Computed values

Calculations on Ca2SnPb3Te6 (C2) with PBEsol (remark: doubtful: it relaxed to a cell whose proportions differ from the given one's by over 8%) yield an average ε<sub>∞</sub> of 18.30 and a long-wavelength refractive index n<sub>∞</sub> averaged over polarisation directions of 4.278.